Simulation summary

Within DFT (PBEsol), Au2AgSn (space group P4/mmm) is found to have a DOS within ~0.2 eV of EF of 0.276 states/eV per atom, a ⟨vF⟩ of 10.12 10⁵ m/s, a Hill-averaged shear modulus GH of 23.88 GPa, a modulus of elasticity (Hill average) of 67.04 GPa, an elastic stiffness c11 of 123.3 GPa and an elastic stiffness c12 of 110.9 GPa. Within DFT (PBEsol), In4Al2PAs5 (space group P3m1) is found to have a heat of formation of -0.24 eV per atom.